compound & space group & functional & B_0 [GPa] \\
\hline
VZn₂Ga & P4/mmm, tetragonal & GGA-PBEsol & 137 \\
YSeO & Cmce, orthorhombic & SevenNet-l3i5 (machine-learned potential) & 82 \\